Computed values

formula, symmetry, method, remark, result
monoclinic Cs2La10Os2Br17, C2/m, r2SCAN+rVV10, -, E above hull 0.0 meV atom⁻¹; cohesion energy 4.64 eV/atom; theoretical density 4.98 g/cc; formation energy per atom including spin-orbit coupling -1.857 eV/atom
triclinic Fe3(AsO4)2(O2)4, P-1, r2SCAN+U, -, E above hull 151 meV atom⁻¹; theoretical density 3.69 g/cc
orthorhombic SmZn2, Imma, DFT (r2SCAN), -, E above hull 0.0 meV atom⁻¹
TlIn2NpI6, R3, r2SCAN+rVV10, -, E above hull 69 meV atom⁻¹
tetragonal BaSm2FeS5, I4/mcm, DFT (r2SCAN), 4f levels left out, E above hull 27 meV atom⁻¹; net magnetisation without the 4f contribution 4 μB per formula unit
hexagonal Nb2VMn3, P6_3/mmc, DFT (r2SCAN), -, E above hull 16 meV atom⁻¹
Cs2UMo3O12, P2/c, r2SCAN+U, -, E above hull 46 meV atom⁻¹; theoretical density 5.55 g/cc
trigonal Nb3SI3Br4, P3m1, r2SCAN+rVV10, -, E above hull 13 meV atom⁻¹